{"formula": "RbKAu2C4", "sg": "P-4m2, No. 115", "xc": "optB88-vdW", "formation energy referenced to the P42/mmc phases of KAuC2 and RbAuC2 [meV atom⁻¹]": -1.325}